Computed values

1. Ti3CrN4 (#166), neutral chromium monovacancy, 32-atom cell, from the pure elements: r2SCAN formation energy E_f 1.45 eV
2. MgIn2Bi (#123), neutral carbon interstitial defect, 32-atom cell, from the pure elements: r2SCAN (remark: doubtful) formation energy E_f 3.03 eV
3. TiCu9In2 (#12), neutral indium monovacancy, 36-atom cell, from the pure elements: PET-MAD-S 1.6 (machine-learned potential) formation energy E_f 1.48 eV
4. Mg2AgGeTe4 (#121), neutral native magnesium interstitial, 32-atom cell, from the pure elements: HSE06 (remark: doubtful: it includes the strain energy of another functional's geometry) formation energy E_f -1.58 eV
5. MgCo6GaC2 (#225), neutral carbon monovacancy, 40-atom cell, from the pure elements: r2SCAN+rVV10 formation energy E_f 0.98 eV
6. Sc2GaAl2N5 (R-3m), neutral Sc vacancy, 40-atom cell, from the pure elements: r2SCAN+D3(BJ) formation energy E_f 9.52 eV
7. Y3ZnGa2 (#164), neutral yttrium monovacancy (next to 7 Ga and 1 Zn), 36-atom cell, from the pure elements: PBEsol formation energy E_f 1.93 eV
8. Zr6FeZn (#12), neutral zinc monovacancy, 32-atom cell, from the pure elements: PBEsol formation energy E_f 0.83 eV
9. Hf2NbS3Te3 (#156), neutral hafnium monovacancy (next to 6 S), 36-atom cell, from the pure elements: HSE06+D3(BJ) (remark: doubtful: it includes the strain energy of another functional's geometry) formation energy E_f 9.88 eV
10. Pd5BiSe (P4/mmm), neutral Pd-on-Bi antisite, 28-atom cell, from the pure elements: MACE-MPA-0 (machine-learned potential) formation energy E_f 0.98 eV
11. MoVS3Se (#156), neutral sulfur monovacancy (site 3 of 6), 36-atom cell, from the pure elements: r2SCAN+rVV10 (remark: doubtful: it includes the strain energy of another functional's geometry) formation energy E_f 2.01 eV
12. CaSnN2 (#166), neutral calcium antisite on the tin site, 28-atom cell, from the pure elements: r2SCAN+D3(BJ) (remark: doubtful: it includes the strain energy of another functional's geometry) formation energy E_f 1.10 eV
13. CsRbAg2HfSe4 (#3), neutral hafnium monovacancy, 36-atom cell, from the pure elements: SevenNet-l3i5+D3(BJ) (machine-learned potential) formation energy E_f 5.76 eV
14. Zr6SnBi2 (#157), neutral bismuth antisite on the zirconium site (4-fold site), 27-atom cell, from the pure elements: LDA (remark: doubtful: it includes the strain energy of another functional's geometry) formation energy E_f 1.89 eV
15. K2RuF2Cl4 (#12), neutral native ruthenium interstitial, 36-atom cell, from the pure elements: HSE06 (remark: doubtful: it includes the strain energy of another functional's geometry) formation energy E_f 1.93 eV
16. ScAg8 (#139), neutral silver monovacancy (next to 11 Ag and 1 Sc), 27-atom cell, Ag-rich: PBEsol formation energy E_f 0.90 eV